MgHgS₂ in Cm, No. 8, gold atom occupying a magnesium lattice site (site 2 of 2), 1 in every 8 substituted; r²SCAN+D3(BJ)-ATM (remark: doubtful: it includes the strain energy of another functional's geometry); energy of substitution 4.32 eV